{"formula": "GaAl2P3", "sg": "Pmn21, orthorhombic", "xc": "PBEsol", "frequency of the lowest Γ-point optical mode (negative values denote imaginary frequencies) [cm⁻¹]": 80.34, "lattice thermal conductivity at room temperature, averaged over x, y and z [W/mK]": 35.02, "lattice thermal conductivity (κxx + κyy + κzz)/3 at room temperature with one isotope per element [W/mK]": 35.66}
{"formula": "LuSc2F9", "sg": "R-3, rhombohedral", "xc": "r2SCAN", "remark": "doubtful", "harmonic average of the effective mass of holes over crystal directions [m_0]": 4.043}
{"formula": "CrRh2Sn", "sg": "I4/mmm, tetragonal", "case": "+2% uniaxial strain along [110]", "xc": "HSE06", "N(E) within ~0.4 eV of EF [states/eV per atom]": 0.341, "highest Γ-point phonon frequency of the simulation cell [cm⁻¹]": 253.0, "maximum atom-resolved spin moment [Bohr magnetons]": 3.534, "strain-induced change in total energy [meV atom⁻¹]": 4.590, "longitudinal stress in uniaxial tension (+) or compression (−) [GPa]": 4.567}
{"formula": "YCoIrGe2", "sg": "I-4m2, tetragonal", "xc": "PET-OMat-S (machine-learned potential)", "frequency of the lowest Γ-point optical mode (negative values denote imaginary frequencies) [cm⁻¹]": 113.0}
{"formula": "Ra2LaMoO6", "sg": "Fm-3m, cubic", "case": "-1.5% biaxial strain in the (001) plane", "xc": "PBEsol", "remark": "without LO-TO splitting", "top zone-centre optical mode [cm⁻¹]": 780}
{"formula": "Cr2TiNbHf2N6", "sg": "C2, monoclinic", "xc": "PBEsol+DMFT", "max. long-lived d moment (PM state) [Bohr magnetons]": 2.328, "largest equal-time local magnetic moment of any d shell [Bohr magnetons]": 2.752}
{"formula": "TaRh", "sg": "P2/m, monoclinic", "xc": "HSE06", "N(E) within ~0.2 eV of EF [states/eV per atom]": 0.752}
{"formula": "Ga2NP", "sg": "Pmm2, orthorhombic", "xc": "PBEsol", "remark": "without LO-TO splitting", "top zone-centre optical mode [cm⁻¹]": 617}
{"formula": "LaPd2Al3", "sg": "P6/mmm, hexagonal", "xc": "LDA", "formation energy from the elements [eV per atom]": -0.85}
{"formula": "KIrSe2", "sg": "R3m", "xc": "PBEsol", "frequency of the lowest Γ-point optical mode (negative values denote imaginary frequencies) [cm⁻¹]": 97.86}
{"formula": "KMgCuSe2", "sg": "P2/c, monoclinic", "case": "at 6 GPa", "xc": "HLE16", "theoretical direct band gap [eV]": 3.307}
{"formula": "kotulskite (PdTe)", "sg": "P63/mmc", "case": "-0.5% biaxial strain in the (0001) plane", "xc": "PET-OMat-S (machine-learned potential)", "strain-induced change in total energy [meV atom⁻¹]": 0.445, "average in-plane stress (σxx + σyy)/2 (tensile > 0) [GPa]": -0.651}
{"formula": "Ta4Pd5Pt", "sg": "Cmmm, orthorhombic", "xc": "MACE-MPA-0 (machine-learned potential)", "formation energy from the elements [eV per atom]": -0.40}
{"formula": "Ca4AsP11", "sg": "P1", "xc": "r2SCAN", "volume [Å3/atom]": 22.4}
{"formula": "In5Ga2As7", "sg": "I-4m2, tetragonal", "xc": "r2SCAN+D3(BJ)", "remark": "doubtful: the gap is so narrow that the bands may be inverted", "electron band mass [m_0]": 0.02}
{"formula": "PdPbF6", "sg": "R-3, rhombohedral", "case": "-1% biaxial strain in the (0001) plane", "xc": "PET-MAD-S 1.6+D3(BJ) (machine-learned potential)", "strain-induced change in total energy [meV atom⁻¹]": 0.427, "average in-plane stress (σxx + σyy)/2 (tensile > 0) [GPa]": -0.472}
{"formula": "MgAl2O4", "sg": "Cmcm, orthorhombic", "case": "+1% uniaxial strain along [001], other dimensions held", "xc": "PBEsol", "ε(0)": 15.1, "experiment": "unstrained MgAl2O4 (spinel, Fd-3m): static permittivity 8.6 (at 1 MHz)"}
{"formula": "CdZn2STeSe", "sg": "C2, monoclinic", "xc": "r2SCAN", "harmonic average of the effective mass of holes over crystal directions [m_0]": 0.296}
{"formula": "Y3AgAl3Ge2", "sg": "P-62m", "xc": "r2SCAN+SOC", "formation energy from the elements [eV per atom]": -0.69}
{"formula": "WCoIr", "sg": "Imm2, orthorhombic", "xc": "HSE06", "remark": "doubtful: it relaxed to a cell whose proportions differ from the given one's by over 8%; without LO-TO splitting", "top zone-centre optical mode [cm⁻¹]": 262}
{"formula": "HgZn4SSe4", "sg": "R3m", "xc": "HSE06", "theoretical direct band gap [eV]": 1.192}
{"formula": "Ba2AlAsO6", "sg": "Fm-3m", "xc": "r2SCAN", "formation energy from the elements [eV per atom]": -2.53}
{"formula": "CaTiNbIr2", "sg": "I-4m2, tetragonal", "xc": "PBEsol", "N(E) within ~0.2 eV of EF [states/eV per atom]": 0.609, "shear modulus (VRH average) [GPa]": 47.37, "E_VRH [GPa]": 128.7, "C11 [GPa]": 203.1, "C12 [GPa]": 124.8, "C13 [GPa]": 119.8}
{"formula": "MgScInZn", "sg": "Pmmm, orthorhombic", "xc": "r2SCAN", "ρ [g/cm³]": 5.187, "mean distance to the closest neighbouring atom [Å]": 2.993, "lattice parameter along the a axis [Å]": 4.003, "b-axis lattice constant [Å]": 4.451, "unit cell dimension c [Å]": 4.482, "⟨d⟩ from the Zn site to its 12 NNs [Å]": 3.052}